Calculated properties

crystal	case	method	remark	result
Si(100)-(2×1) slab fully H-capped at the dimers, one H per dimer atom	etch step (*Si)2(*SiH)SiH + H2O(g) + NH3(g) → (*Si)2(*SiH)Si(OH) + H2(g) + NH3(g) (H2O replacing H, with NH3 as the proton's relay), 1.18 nm² cell	ωB97M-V//r2SCAN+rVV10	r2SCAN+rVV10 missed its lab check on barriers; the saddle may be that of another motion	activation barrier (from the adsorbed state) 0.91 eV; transition-state energy (relative to the separated reactants) 0.21 eV; reverse barrier (from the adsorbed products) 1.21 eV; overall barrier (largest rise from any state to a later one, desorption included) 0.98 eV
α-quartz SiO2(10-10) with 7.6 vicinal silanols per nm²	etch step (*O)3SiF + HF(g) + H2O(g) → (*O)2SiF2 + *OH + H2O(g) (HF breaking the Si-O back bond, with H2O as the proton's relay), 1.31 nm² cell	ωB97M-V//r2SCAN+rVV10	r2SCAN+rVV10 missed its lab check on barriers; a higher saddle may lie on the way; a lower path may exist; the reference surface relaxed to a lower form	activation barrier (from the adsorbed state) 1.69 eV; transition-state energy (relative to the separated reactants) 0.43 eV; reverse barrier (from the adsorbed products) 0.81 eV